Calculated properties

Crystal	System	Functional	Remark	Result
gaseous GaCl(AsH3)	name: (arsine)chlorogallium	r2SCAN-D4//ωB97X-D3(BJ)	not checked against measurements	vertical ionization energy 8.94 eV; first adiabatic ionization energy 8.22 eV; EA_vert 0.27 eV; adiabatic electron affinity (EA_a) 0.40 eV; anion vertical detachment energy 0.55 eV
gaseous SnCl4(OH2)	name: aquatetrachlorotin	PBE0-D3(BJ)//ωB97X-D3(BJ)	not checked against measurements	vertical ionization energy 10.95 eV; first adiabatic ionization energy 10.12 eV; EA_vert 1.21 eV; EA_ad (anion is a loosely bound fragment complex) 2.60 eV; negative-ion vertical detachment energy (ion made up of loosely held fragments) 4.06 eV
gaseous HfF3(NMe2)	name: (dimethylamido)trifluorohafnium	B2GP-PLYP-D3(BJ)//ωB97X-D3(BJ)	not checked against measurements	vertical ionization energy 9.13 eV; adiabatic electron affinity (EA_a) 0.06 eV; anion vertical detachment energy 1.60 eV
gaseous IrI(CO)	name: carbonyliodoiridium	PBE0-D3(BJ)//ωB97X-D3(BJ)	not checked against measurements; a ground state's spin is unsure	vertical ionization energy 8.82 eV; first adiabatic ionization energy 8.65 eV; adiabatic electron affinity (EA_a) 3.22 eV
gaseous c-C5HF7	name: 1,3,3,4,4,5,5-heptafluorocyclopentene	B2GP-PLYP-D3(BJ)//ωB97X-D3(BJ)	-	vertical ionization energy 11.76 eV; first adiabatic ionization energy 11.27 eV; adiabatic electron affinity (EA_a) 0.57 eV
gaseous RuHCl3	name: trichlorohydridoruthenium	ωB97M-V//ωB97X-D3(BJ)	not checked against measurements; a ground state's spin is unsure	vertical ionization energy 9.71 eV; adiabatic ionization potential with rearrangement of the cation 9.31 eV; EA_vert 2.81 eV; adiabatic electron affinity (EA_a) 3.53 eV; anion vertical detachment energy 3.80 eV
gaseous WO2(NH2)	name: amidodioxotungsten	ωB97M-V//ωB97X-D3(BJ)	not checked against measurements	vertical ionization energy 9.32 eV; first adiabatic ionization energy 8.76 eV; EA_vert 1.75 eV; adiabatic electron affinity (EA_a) 1.89 eV; anion vertical detachment energy 1.99 eV
gaseous ZrCl(OH)3	name: chlorotrihydroxozirconium	r2SCAN-D4//ωB97X-D3(BJ)	not checked against measurements	vertical ionization energy 10.36 eV
gaseous Mo(CO)2(N2)	name: dicarbonyl(dinitrogen)molybdenum	r2SCAN-D4//ωB97X-D3(BJ)	-	vertical ionization energy 7.90 eV
gaseous GaMe2(CF3)	name: dimethyl(trifluoromethyl)gallium	r2SCAN-D4//ωB97X-D3(BJ)	this method's mean absolute error is over its lab check's limit	vertical ionization energy 9.84 eV
gaseous Ir(CO)(N2)	name: carbonyl(dinitrogen)iridium	CCSD(T)//ωB97X-D3(BJ)	not checked against measurements	vertical ionization energy 8.40 eV; first adiabatic ionization energy 8.36 eV
gaseous Sn(SH)2	name: bis(sulfanyl)tin	r2SCAN-D4//ωB97X-D3(BJ)	not checked against measurements	vertical ionization energy 8.90 eV; first adiabatic ionization energy 8.70 eV; EA_vert 0.87 eV; adiabatic electron affinity (EA_a) 1.21 eV; anion vertical detachment energy 1.54 eV
gaseous ZrH2Cl2	name: dichlorodihydridozirconium	r2SCAN-D4//ωB97X-D3(BJ)	not checked against measurements	vertical ionization energy 10.72 eV; adiabatic ionization potential with rearrangement of the cation 8.30 eV; EA_vert 1.04 eV; adiabatic electron affinity (EA_a) 1.37 eV; anion vertical detachment energy 1.61 eV
gaseous MoF(NH2)	name: amidofluoromolybdenum	PBE0-D3(BJ)//ωB97X-D3(BJ)	not checked against measurements	vertical ionization energy 8.07 eV; first adiabatic ionization energy 7.71 eV; EA_vert 0.49 eV
gaseous SeOCl	name: chlorooxoselenium	ωB97M-V//ωB97X-D3(BJ)	not checked against measurements	vertical ionization energy 9.73 eV; first adiabatic ionization energy 9.57 eV; EA_vert 1.81 eV
gaseous HfCp2(OMe)	name: bis(cyclopentadienyl)(methoxo)hafnium	r2SCAN-D4//ωB97X-D3(BJ)	not checked against measurements	vertical ionization energy 5.59 eV; first adiabatic ionization energy 5.52 eV